## amorphous In-Ga-Zn-O (In:Ga:Zn = 5:1:3), In atom (bonded to 5 O at 2.11 to 2.22 Å), defect-free, quenched sample 1
r2SCAN with semicore states results
remark: such values missed their lab check, which had only other elements; a learned potential made the glass
C_Q (e²qQ/h) of ¹¹⁵In: 193 MHz

## amorphous In-Ga-Zn oxide (In:Ga:Zn = 10:1:1), In atom (bonded to 6 O; 2.73 Å from the defect) at interstitial H (charge -1; as H on metal; nearest metals In at 1.8 Å, In at 2.7 Å, In at 2.7 Å, In at 3.1 Å and In at 3.1 Å)
HSE06 on r2SCAN geometries results
remark: such values missed their lab check, which had only other elements; a learned potential made the glass; usually not the lowest form at this charge
C_Q (e²qQ/h) of ¹¹⁵In: 168 MHz

## amorphous In-Ga-Zn oxide (In:Ga:Zn = 2:1:1), In atom (bonded to 6 O; 3.50 Å from the defect) at an O vacancy holding one H (charge +1; as H on metal; the missing O was bonded to 1 In, 1 Ga and 2 Zn; nearest metals In at 1.9 Å, Zn at 2.0 Å, Zn at 2.1 Å, Ga at 2.2 Å and Ga at 3.6 Å)
r2SCAN results
remark: such values missed their lab check, which had only other elements; a learned potential made the glass
C_Q (e²qQ/h) of ¹¹⁵In: -344 MHz
asymmetry ηQ of the quadrupole coupling tensor: 0.68

## a-InGaZnO4 at a low density of 5.53 g/cm³, In atom (bonded to 5 O; 3.26 Å from the defect) at interstitial H (charge -1; as a hydroxyl; nearest metals Zn at 2.4 Å, Zn at 2.5 Å, Zn at 2.6 Å, In at 3.3 Å and Ga at 3.4 Å)
r2SCAN results
remark: such values missed their lab check, which had only other elements; a learned potential made the glass; it may ionize in a larger cell; metals trap two of the electrons, and in HSE06 such forms are almost never as stable as charge +1; includes a lasting rearrangement of the glass
C_Q (e²qQ/h) of ¹¹⁵In: -264 MHz
asymmetry ηQ of the quadrupole coupling tensor: 0.14

## amorphous In-Ga-Zn oxide (In:Ga:Zn = 4:1:1), In atom (bonded to 6 O; 3.20 Å from the defect) at interstitial H (charge -1; as a hydroxyl; nearest metals In at 2.5 Å, Zn at 2.6 Å, In at 2.7 Å, In at 2.7 Å and In at 3.0 Å)
r2SCAN results
remark: such values missed their lab check, which had only other elements; a learned potential made the glass; it may ionize in a larger cell; metals trap two of the electrons, and in HSE06 such forms are almost never as stable as charge +1
C_Q (e²qQ/h) of ¹¹⁵In: 194 MHz
asymmetry ηQ of the quadrupole coupling tensor: 0.81

## amorphous In-Ga-Zn-O (In:Ga:Zn = 2:2:1), In atom (bonded to 5 O at 2.11 to 2.18 Å), defect-free, quenched sample 2
HSE06 on r2SCAN geometries results
remark: such values missed their lab check, which had only other elements; a learned potential made the glass
C_Q (e²qQ/h) of ¹¹⁵In: 137 MHz

## amorphous In-Ga-Zn oxide (In:Ga:Zn = 1:1:2), In atom (bonded to 5 O; 3.77 Å from the defect) at an O vacancy holding one H (charge -1; as H on metal; the missing O was bonded to 3 In and 1 Zn; nearest metals Zn at 1.9 Å, In at 2.2 Å, In at 2.6 Å, In at 3.1 Å and Zn at 3.7 Å)
r2SCAN results
remark: such values missed their lab check, which had only other elements; a learned potential made the glass; metals trap two of the electrons, and in HSE06 such forms are almost never as stable as charge +1; includes a lasting rearrangement of the glass
C_Q (e²qQ/h) of ¹¹⁵In: 256 MHz
asymmetry ηQ of the quadrupole coupling tensor: 0.08

## amorphous In-Zn oxide (In:Zn = 1:1), In atom (bonded to 6 O; 2.63 Å from the defect) at interstitial H (charge +1; as a hydroxyl; nearest metals In at 2.5 Å, In at 2.6 Å, In at 2.9 Å, In at 3.2 Å and Zn at 3.2 Å)
r2SCAN results
remark: such values missed their lab check, which had only other elements; a learned potential made the glass; includes a lasting rearrangement of the glass
C_Q (e²qQ/h) of ¹¹⁵In: 98 MHz
asymmetry ηQ of the quadrupole coupling tensor: 0.51

## amorphous In-Ga-Zn-O (In:Ga:Zn = 3:1:1), In atom (bonded to 6 O at 2.13 to 2.20 Å), defect-free, quenched sample 1
r2SCAN results
remark: such values missed their lab check, which had only other elements; a learned potential made the glass; the sign means little, as η is near 1
C_Q (e²qQ/h) of ¹¹⁵In: -125 MHz
asymmetry ηQ of the quadrupole coupling tensor: 0.94

## amorphous In-Zn oxide (In:Zn = 5:1), In atom (bonded to 5 O; 2.26 Å from the defect) at an O vacancy holding one H (charge +1; as H on metal; the missing O was bonded to 4 In; nearest metals In at 2.2 Å, In at 2.3 Å, In at 2.5 Å, In at 2.7 Å and Zn at 2.9 Å)
LAK on r2SCAN geometries results
remark: such values missed their lab check, which had only other elements; a learned potential made the glass
C_Q (e²qQ/h) of ¹¹⁵In: -195 MHz

## amorphous In-Ga-Zn-O (In:Ga:Zn = 4:2:3), In atom (bonded to 6 O at 2.10 to 2.32 Å) (the lower in coupling of 2 such), defect-free, quenched sample 5
HSE06 on r2SCAN geometries results
remark: such values missed their lab check, which had only other elements; a learned potential made the glass
C_Q (e²qQ/h) of ¹¹⁵In: -205 MHz

## glassy In2O3, In atom (neighbours O at 2.11, 2.14, 2.20, 2.20 and 2.23 Å; H at 1.90 Å; nearest metal In at 3.11 Å; 1.9 Å from the defect) at interstitial H (charge -1; as H on metal; nearest metals In at 1.9 Å, In at 2.0 Å, In at 2.8 Å, In at 2.8 Å and In at 3.3 Å)
r2SCAN results
remark: such values missed their lab check, which had only other elements; a learned potential made the glass; usually not the lowest form at this charge
C_Q (e²qQ/h) of ¹¹⁵In: 78 MHz
asymmetry ηQ of the quadrupole coupling tensor: 0.63

## amorphous In-Ga-Zn-O (In:Ga:Zn = 1:2:1), In atom (bonded to 5 O; 2.44 Å from the defect) at an O vacancy (charge +2; the missing O was bonded to 1 In and 2 Ga; nearest metals Ga at 2.0 Å, In at 2.4 Å, Ga at 2.6 Å, Zn at 2.6 Å and In at 3.2 Å)
LAK on r2SCAN geometries results
remark: such values missed their lab check, which had only other elements; a learned potential made the glass; includes a lasting rearrangement of the glass
C_Q (e²qQ/h) of ¹¹⁵In: -245 MHz

## amorphous indium gallium oxide with an atomic In:Ga ratio of 3:1, In atom (bonded to 5 O at 2.04 to 2.25 Å) (the higher in coupling of 2 such), defect-free, quenched sample 1
r2SCAN with semicore states results
remark: such values missed their lab check, which had only other elements; a learned potential made the glass
C_Q (e²qQ/h) of ¹¹⁵In: 257 MHz

## amorphous In-Ga-Zn-O (In:Ga:Zn = 3:1:2), In atom (bonded to 6 O at 2.08 to 2.48 Å), defect-free, quenched sample 2
r2SCAN with semicore states results
remark: such values missed their lab check, which had only other elements; a learned potential made the glass
C_Q (e²qQ/h) of ¹¹⁵In: -195 MHz

## amorphous In-Ga-Zn-O (In:Ga:Zn = 5:1:6), In atom (with a share of the trapped electrons; neighbours O at 2.15, 2.19, 2.30 and 2.46 Å; nearest metal Zn at 2.64 Å; 4.89 Å from the defect) at interstitial H (charge -1; as a hydroxyl; nearest metals Zn at 2.1 Å, In at 2.4 Å, Zn at 2.5 Å, Zn at 2.6 Å and Zn at 2.9 Å)
r2SCAN results
remark: such values missed their lab check, which had only other elements; a learned potential made the glass; the structure isn't a minimum in HSE06; it may ionize in a larger cell; metals trap two of the electrons, and in HSE06 such forms are almost never as stable as charge +1; includes a lasting rearrangement of the glass
C_Q (e²qQ/h) of ¹¹⁵In: -285 MHz
asymmetry ηQ of the quadrupole coupling tensor: 0.28

## amorphous indium zinc oxide with an atomic In:Zn ratio of 1:5, In atom (with a share of the trapped electrons; neighbours O at 2.20, 2.20, 2.25 and 2.46 Å; nearest metal Zn at 2.85 Å; 3.07 Å from the defect) at interstitial H (charge -1; as a hydroxyl; nearest metals Zn at 2.3 Å, Zn at 2.4 Å, Zn at 2.4 Å, Zn at 2.5 Å and In at 2.8 Å)
r2SCAN results
remark: such values missed their lab check, which had only other elements; a learned potential made the glass; it may ionize in a larger cell; metals trap two of the electrons, and in HSE06 such forms are almost never as stable as charge +1; the sign means little, as η is near 1
C_Q (e²qQ/h) of ¹¹⁵In: 141 MHz
asymmetry ηQ of the quadrupole coupling tensor: 0.88

## amorphous indium gallium oxide with an atomic In:Ga ratio of 1:1, In atom (bonded to 5 O; 3.65 Å from the defect) at an O vacancy (charge +2; the missing O was bonded to 1 In and 2 Ga; nearest metals In at 2.1 Å, Ga at 2.2 Å, Ga at 2.3 Å, Ga at 2.7 Å and Ga at 3.2 Å)
LAK on r2SCAN geometries results
remark: such values missed their lab check, which had only other elements; a learned potential made the glass; includes a lasting rearrangement of the glass
C_Q (e²qQ/h) of ¹¹⁵In: 144 MHz